DFT results

formula, space group, functional, remark, result
H₃OI, R3m, rVV10, doubtful: it relaxed to a cell whose proportions differ from the given one's by over 8%, ΔE_f -0.75 eV per atom
Ba₂Al₃Si, P6̄m2, hybrid DFT (HSE06), -, electronic density of states near the Fermi level (within about 0.2 eV) 0.481 states/eV per atom